Calculated properties

crystal  symmetry  case  functional  remark  surface energy γ [J/m²]
Zn2AsN3(100)  Cmc21  -  r2SCAN  -  1.3
hafnium rhodium boride HfRh3B  Pm-3m  (211) slab  r2SCAN  -  2.4
half-Heusler SnPdTi(311)  F-43m  -  r2SCAN  may be polar  1.7
lanthanum gadolinium oxide La2GdO3  P-3m1  (10-13) slab  r2SCAN  -  1.0
rubidium sodium molybdenum chloride Rb2NaMoCl6  Fm-3m  (311) slab  r2SCAN+U+rVV10  perhaps lowered by a distortion  0.4
intermetallic Zr2Zn2In(110)  P4/mbm  -  r2SCAN  -  1.6
SnHgAg2Se2S2(20-1)  C2  -  r2SCAN+rVV10  perhaps lowered by a distortion  0.4
tantalum vanadium carbide TaVC  P3m1  (01-12) slab  r2SCAN  -  2.9
thorium sulfide Th2S3  Pnma  (100) slab  r2SCAN  perhaps lowered by a distortion  0.9
TiAs2O7  C2/c  (11-2) surface  r2SCAN+rVV10  -  1.1
rock-salt MgS(100)  Fm-3m  -  r2SCAN  -  0.5
intermetallic Ta4W(210)  I4/m  -  r2SCAN  -  2.8
Ba2CuO2I  P21/m  (001) surface  r2SCAN+rVV10  -  0.4
In3GaP4  I-42m  (101) surface  r2SCAN+rVV10  -  1.1
Ac4GeTe3(010)  Cmmm  -  r2SCAN  -  0.5
titanium silicide Ti5Si4  Pnma  (010) slab  r2SCAN  -  1.9
RbSb2Se4(10-1)  P-1  -  r2SCAN+rVV10  -  0.2
KSCN(012)  Pbcm  -  r2SCAN+rVV10  -  0.3
Sr4GeN4(001)  P21/c  -  r2SCAN  -  0.8
intermetallic Y15ScAu16(111)  Fm-3m  -  PBEsol  -  1.2
platinum germanide Pt3Ge2  Pnma  (011) slab  r2SCAN  -  1.2
Al7CoSi8O28(1-11)  P1  -  r2SCAN  -  1.1
NiLaAsH(112)  P4/nmm  spin-paired calculation  r2SCAN  -  1.0
molybdenum ruthenium boride Mo2RuB2  Pnnm  (021) slab  r2SCAN  -  3.2